Computed values

Formula; Case; Method; Remark; Smallest bonded W–W distance [Å]; max. W-W bond distance [Å]; W–N bond length to the adsorbate [Å]; W–F bond length to the adsorbate [Å]
clean W(110); "surface W atom (bonded to 10 W, and to N and F of the adsorbate; 0.1 Å above the adsorbate-free surface's top heavy atom; one of 2 alike) beside reacted NF3 (split into N (on W) and 3 × F (on W)), surface concentration Γ = 0.88 nm⁻²"; r2SCAN+rVV10; other products may be lower; 2.68; 3.29; 2.00; 2.31